First-principles data

Q: What does r²SCAN+rVV10 give for ZrMnCoGe [F$\bar{4}$3m]?
A: The theoretical band gap E$_{g}$ is 0.3 eV.

Q: What does HISS give for FeP$_{2}$ [I4/mcm]?
A: The theoretical band gap E$_{g}$ is 0.0 eV.
Experiment gives FeP2 (C18, Pnnm) a band gap of 0.4 eV.

Q: What does HSE06 hybrid DFT give for ZnS [P3m1] (-1.5% biaxial strain in the (10-10) plane)?
A: The theoretical band gap E$_{g}$ is 3.4 eV.
In experiments on unstrained ZnS (sphalerite, F-43m), the band gap is 3.6 eV (at Γ).

Q: What does HSE06 hybrid DFT give for Pb$_{5}$CdS$_{5}$Se [P3m1] (uniaxial [0001] strain of -1%)?
A: The theoretical band gap E$_{g}$ is 0.9 eV.

Q: What does DSH give for ZrO$_{2}$ [Pca2$_{1}$] (-1% (010) biaxial strain)?
A: The theoretical band gap E$_{g}$ is 6.5 eV.
As measured, unstrained ZrO2 (phase not stated) has a band gap of 5.8 eV.

Q: What does r2SCAN meta-GGA give for NiAs-type SnCu ([0001], [11$\bar{2}$0] shear strain component = +1.5%)?
A: The theoretical band gap E$_{g}$ is 0.0 eV.

Task: estimate the HSE06+D3(BJ) result for BiSb$_{3}$Se$_{4}$Te$_{2}$ [Cm].
Answer: theoretical band gap E$_{g}$ 0.4 eV

Task: estimate the DFT (PBEsol) result for SrPdAg4 [P-6m2] (-1% biaxial strain in the (10-10) plane).
Answer: theoretical band gap E$_{g}$ 0.0 eV